Computed values

At the r²SCAN level, rhombohedral Cu1 F6 V1 (space group R$\bar{3}$, rhombohedral) shows a bulk modulus of 36 GPa.
According to TM, ScSnN2 (space group P4/mmm) has a density of states within about 0.2 eV of the Fermi energy of 0.304 states/eV per atom and an average band velocity magnitude at E$_F$ of 7.328 10⁵ m/s.
According to PET-OMat-S+D3(BJ) (machine-learned potential), monoclinic Hf2 S5 Se1 Ti1 (space group Cm, monoclinic) (remark: without LO-TO splitting) has a highest Γ-point phonon frequency of 338 cm⁻¹.
According to GGA-PBEsol, trigonal Cd2 S3 Se1 Zn2 (space group P3m1, trigonal) (on the lattice of Mg2Zn2S3Se) (remark: without LO-TO splitting) has a highest Γ-point phonon frequency of 354 cm⁻¹.
According to HSE06+D3, monoclinic C$_6$H$_4$BrNO$_3$ (space group P2$_1$/c, monoclinic) (at 3 GPa) has a longest C bond length in the first coordination shell of 1.399 angstrom and a volumetric strain of -15.86 %.
According to GGA-PBEsol, VAu2 (space group Cmcm) (-1.5% biaxial strain in the (001) plane, other dimensions held) has a magnetic moment of 0.00 μ_B/atom.
According to SOGGA11, trigonal Ge2 S1 Se2 Sn1 (space group P3m1, trigonal) has a volume per atom of 21.5 Å³ per atom.
According to r²SCAN, Y2Pd3ZnSi4 (space group P-4m2) (-2% biaxial strain in the (001) plane) has an a-axis length of 4.006 angstrom, a lattice parameter c of 10.53 angstrom, a ρ of 6.628 g cm⁻³, an average distance from each atom to its closest neighbor of 2.554 angstrom, a shortest Y–neighbor distance in the first coordination shell of 3.039 angstrom and a longest Y bond length in the first coordination shell of 3.347 angstrom.
At the HISS level, PoCl2 (space group Fm-3m) shows a calculated energy band gap of 0.00 eV.
At the r2SCAN+rVV10 level, hexagonal Pd1 Sc1 Ti1 (space group P$\bar{6}$2m, hexagonal) shows a volume per atom of 18.5 Å³ per atom.
According to HSE, tetragonal Ca1 Ni1 O2 (space group P4/mmm, tetragonal) (remark: doubtful: it includes the strain energy of another functional's geometry) has an E$_f$ of -2.10 eV atom⁻¹.
According to MACE-MPA-0 (machine-learned potential), cubic Cu3 Ti1 (space group Pm$\bar{3}$m, cubic) has a polycrystalline shear modulus in the Voigt-Reuss-Hill approximation of 29.44 GPa, a Hill-averaged Young's modulus of 81.20 GPa, an elastic modulus C$_{11}$ of 126.7 GPa, an elastic modulus C$_{12}$ of 104.8 GPa, an elastic modulus C$_{44}$ of 55.51 GPa and a Hill-averaged Poisson ratio of 0.379.
At the rev-vdW-DF2 level, trigonal C4 Ti5 Zr1 (space group P3m1, trigonal) shows a density of states within about 0.2 eV of the Fermi energy of 0.326 states/eV per atom.
At the DD-r2SCANH level, PbCd3Se2S2 (space group P1) (Cm order with 64% unlike pairs) shows a calculated energy band gap of 2.44 eV.
At the GW (G0W0@HSE06) level, orthorhombic F8 Nb1 Tl1 (space group Amm2, orthorhombic) shows a calculated E$_g$ (direct) of 5.861 eV.
According to WC, Hf2ZrTiN4 (space group C2/m) (+2% uniaxial strain along [100]) has a density of states within about 0.2 eV of the Fermi energy of 0.363 states/eV per atom.
At the r²SCAN level, trigonal Ag4 Al5 Ni1 (space group P3m1, trigonal) shows a volume per atom of 15.6 Å³ per atom.
According to BEEF-vdW, Ir2NiCuAl6 (space group Amm2) has a 589 nm reflectivity of 45.58 %, a RI at 589 nm of 3.177, an extinction coefficient κ (λ = 589 nm) of 2.430, a RI at 193 nm of 1.857 and an extinction coefficient κ (λ = 193 nm) of 2.520.
According to MACE-MPA-0 (machine-learned potential), HfTiNi2Ge4 (space group P4mm) has a lowest optical phonon frequency at Γ (imaginary shown as negative) of 85.20 cm⁻¹.
According to r2SCAN0, Ba2SrWO6 (space group C2/m) has a calculated energy band gap of 5.35 eV.
According to r²SCAN, orthorhombic Br4 Cs1 Cu2 Tl1 (space group I222, orthorhombic) has a directionally averaged hole effective mass (harmonic mean) of 2.644 m₀, a polycrystalline shear modulus in the Voigt-Reuss-Hill approximation of 3.45 GPa, a Hill-averaged Young's modulus of 9.27 GPa, a Hill-averaged Poisson ratio of 0.344 and an aggregate compressional wave velocity V$_P$ of 1.763 km/s.
At the HSEsol level, Be2BO3H (space group R-3c) (+3% biaxial strain in the (0001) plane) shows a calculated energy band gap of 7.34 eV.
At the vdW-DF-C09 level, monoclinic As1 P1 Sb2 Sc4 (space group P2/m, monoclinic) (remark: doubtful: it includes the strain energy of another functional's geometry) shows an E$_f$ of -1.25 eV atom⁻¹.
At the GGA-PBEsol level, monoclinic Au4 Hf2 Pd3 (space group C2/m, monoclinic) (remark: without LO-TO splitting) shows a highest Γ-point phonon frequency of 174 cm⁻¹.
At the PET-OMat-S (machine-learned potential) level, rhombohedral Nb1 S9 Te1 W4 (space group R3m, rhombohedral) (remark: doubtful: it includes the strain energy of another functional's geometry) shows an E$_f$ of -0.74 eV atom⁻¹.
At the GGA-PBEsol level, orthorhombic Ca1 Cl1 Cs2 I3 (space group Immm, orthorhombic) (remark: without LO-TO splitting) shows a highest Γ-point phonon frequency of 264 cm⁻¹.
At the PET-OMat-S (machine-learned potential) level, orthorhombic Al1 Co1 Sn1 (space group Pnma, orthorhombic) shows an E$_f$ of -0.23 eV atom⁻¹.
At the MVS level, antifluorite K2ReCl6 (space group Fm-3m) (remark: not the ground state) shows a largest on-site spin moment of 2.394 Bohr magnetons and a median optical transition energy of 9.953 eV. Measurements on it find an ordered moment of 2.6 μB (for Re, 4.2 K).
At the HSE level, triclinic Ba1 P10 Si7 (space group P1, triclinic) (+1.6% biaxial strain in the (001) plane, other dimensions held) shows an average distance from each atom to its closest neighbor of 2.300 angstrom, a shortest P–neighbor distance in the first coordination shell of 2.193 angstrom and a longest P bond length in the first coordination shell of 2.326 angstrom.
At the SevenNet-l3i5 (machine-learned potential) level, tetragonal Co1 Ge3 Lu1 (space group I4mm, tetragonal) (remark: without LO-TO splitting) shows a highest Γ-point phonon frequency of 321 cm⁻¹.
According to GGA-PBEsol, orthorhombic Ir2 Ni1 Pt1 (space group Pmm2, orthorhombic) has a density of states within about 0.2 eV of the Fermi energy of 1.170 states/eV per atom, an average band velocity magnitude at E$_F$ of 3.230 10⁵ m/s, a polycrystalline shear modulus in the Voigt-Reuss-Hill approximation of 150.4 GPa, a Hill-averaged Young's modulus of 389.8 GPa, an energy per atom referenced to the I$\bar{4}$m2 structure of -4.99 meV per atom and a Hill-averaged Poisson ratio of 0.296.
According to GGA-PBEsol, hexagonal Ba1 O2 Sr1 (space group P$\bar{6}$m2, hexagonal) (-2% uniaxial strain along [11-20]) has a lattice parameter c of 6.379 angstrom, a ρ of 5.908 g cm⁻³, an average distance from each atom to its closest neighbor of 2.593 angstrom, a shortest O–neighbor distance in the first coordination shell of 2.570 angstrom, a longest O bond length in the first coordination shell of 2.692 angstrom and an average transverse strain of 0.567 %.